Within PET-OMat-S+D3(BJ) (machine-learned potential), InK<sub>6</sub>Te<sub>4</sub>Cl [P6<sub>3</sub>mc] is found to have a ΔE<sub>f</sub> of -1.2 eV/atom. Within r2SCAN+SOC, a silver-on-palladium substitution (5-fold site) in Pd<sub>2</sub>LaSbP [Cmme] (substituted fraction x = 1/12) is found to have an electronic density of states near the Fermi level (within about 0.4 eV) of 0.382 states/eV per atom. A zinc-on-gold substitution in L12 Cu<sub>3</sub>Au [Pm-3m] (substituted fraction x = 1/8) was studied in r2SCAN, where its substitutional energy equals 0.0 eV. Within r2SCAN+D3(BJ), Hf2TiSnTe5S3 [Pm] is found to have a ΔE<sub>f</sub> of -1.0 eV/atom. Within HSE06, a neutral sulfur-on-selenium antisite defect (next to 1 Pt and 2 Sn) in a sheet of PtSnS<sub>2</sub>Se<sub>2</sub> (supercell of 36 atoms) is found to have a theoretical largest gap near E<sub>F</sub> of 1.784 eV and a theoretical energy of the lowest unoccupied state relative to the highest occupied state of 1.784 eV. Within HISS, a zinc-on-gallium substitution in SnGaAuZr [Pmmm] (substituted fraction x = 1/8) is found to have an electronic density of states near the Fermi level (within about 0.4 eV) of 0.328 states/eV per atom. Within AM05, an indium-on-magnesium substitution in ZnPdMgBa [R3m] (substituted fraction x = 1/8) (remark: doubtful: it includes the strain energy of another functional's geometry) is found to have a substitutional energy of -0.3 eV. Within SOGGA11, Lu substituting for Sc in ScAgZn2 [Fm-3m] (1 in 8) is found to have an electronic density of states near the Fermi level (within about 0.4 eV) of 0.436 states/eV per atom.